Calculated properties

formula  symmetry  method  remark  result
GeSi$_{2}$Sr$_{3}$Zn$_{3}$  R32  r2SCAN  -  density of states within about 0.4 eV of the Fermi level 0.306 states/eV per atom; shear modulus (Hill average) 39.82 GPa; Young's modulus (Hill average) 95.81 GPa; energy of mixing from SrZnSi and SrZnGe in the P-6m2 structure -0.310 meV/atom; Poisson's ratio (Hill average) 0.203; longitudinal speed of sound in a polycrystal 4.881 km/s
Ag$_{2}$RuZn$_{5}$  Fmmm  HSE06  doubtful  density of states within about 0.4 eV of the Fermi level 0.273 states/eV per atom